Calculated properties

When Sn3Pb2AuPt4Zr3Sc2Li [I-4m2] is calculated with HSE06 with spin-orbit coupling, the Eg,dir − Eg (HSE06+SOC) is 0.00 eV and the HSE06 band gap reduction due to spin-orbit coupling is 0.14 eV. When a neutral Ag vacancy in Ag2MgSiSe3S [Cm] is calculated with DFT-r2SCAN, the change in net spin moment caused by a single vacancy is 0.00 μ_B. We ran DFT-HSE06 on SrHgCd2GeS6 [Cc] and found that its theoretical band gap is 2.82 eV. We ran r²SCAN+rVV10 on BiNaSe2 [R-3m] and found that its ionisation energy of a hydrogen-like donor is 3.7 meV, its hydrogenic donor radius is 57.0 Å and its static permittivity εs in the screened Coulomb potential of a point charge is 35.6. When Zn15Ni13Mn2O30(OH)2 [Cm] is calculated with r²SCAN+U, the magnetic moment is 0.00 μ_B/atom. When rock-salt magnesium oxide is calculated with QSGW, the minimum vertical gap Eg,dir in qsGW is 9.73 eV. As measured, MgO (Fm-3m) has a band gap of 7.8 eV (rock-salt, approximate). When Fe5Ge4 [I4/m] is calculated with DFT-r2SCAN, the ΔEf is 0.08 eV atom⁻¹. When NiSc2Ge6 [Cmmm] (compare: mixture) is calculated with PBEsol against the same mixture relaxed again, the PBEsol energy relative to the mixture of competing phases is -23 meV per atom.